crystal & space group & case & theory & remark & result \\
\hline
tetragonal YRh2Zn2 & P4/mbm & - & HISS & - & theoretical E_g 0.00 eV \\
CdZrF6 & Fm-3m & (001) surface, 8.4 Å film & PBEsol & - & E_vac − E_CBM 4.30 eV \\
monoclinic In2MnZr2S6 & C2/m & (010) facet, 16.3 Å thick & AM05 & not the ground state; doubtful: it includes the strain energy of another functional's geometry & γ_surf 0.81 J m⁻² \\
RuPt & P4/nmm & Zn substituting for Pt, 1 in 16 & r2SCAN+rVV10 & - & near-Fermi-level density of states (DOS, window half-width ≈ 0.4 eV) 0.858 states/eV per atom \\
monoclinic Cd3ZnSe3Te & Cm & - & r2SCAN+rVV10 & - & theoretical smallest direct gap 0.859 eV \\
cubic ordered Ba0.5Ca0.5Au & Fm-3m & (110) facet, 10.7 Å thick & PET-MAD-S 1.6 (machine-learned potential) & - & γ_surf 0.44 J m⁻² \\
trigonal VReMoO8 & P3m1 & - & LDA & - & near-Fermi-level density of states (DOS, window half-width ≈ 0.4 eV) 0.325 states/eV per atom; DOS spin polarization near E_F 56.68 %; maximum spin magnetic moment on a single atom 1.348 Bohr magnetons \\
monoclinic TiC2O6 & P21/c & - & r2SCAN+rVV10 & doubtful: it relaxed to a cell whose proportions differ from the given one's by over 8% & theoretical largest energy gap near the Fermi level 2.366 eV; theoretical electronic gap between occupied and empty levels 2.366 eV \\
monoclinic VPt2Se4Te2 & C2/m & I-for-Te substitution, site fraction 1/6 & HSE06+D3(BJ) & - & near-Fermi-level density of states (DOS, window half-width ≈ 0.4 eV) 0.195 states/eV per atom; DOS spin polarization near E_F 10.75 %; net spin magnetization integrated over the cell 5.708 Bohr magnetons; maximum spin magnetic moment on a single atom 1.930 Bohr magnetons \\
rhombohedral Zr2Nb3Fe & R-3m & Ta-for-Nb substitution, site fraction 1/12 & PBEsol & - & near-Fermi-level density of states (DOS, window half-width ≈ 0.4 eV) 0.926 states/eV per atom \\
W5S7Se3 & Cm & sheet, 1 layer & r2SCAN+D3(BJ) & - & electron band mass 0.31 m_0 \\
orthorhombic PdSnS & Pca21 & - & HSE06 & - & theoretical E_g 0.37 eV \\
orthorhombic Mg5Pt6Al & Immm & - & r2SCAN & - & V/N 15.2 Å³ per atom \\
monoclinic Nb5V & C2/m & (110) facet, 12.2 Å thick & PBEsol & - & near-Fermi-level density of states (DOS, window half-width ≈ 0.2 eV) 1.323 states/eV per atom \\
orthorhombic Pt5Cu2Ga & Pbam & - & r2SCAN & - & formation energy per atom -0.32 eV/atom \\
AgCuO2 & P63/mmc & neutral O vacancy, 32-atom cell & r2SCAN & - & mean outward relaxation of the nearest neighbours around the defect -0.027 angstrom; maximum change in position of a host atom 0.154 angstrom \\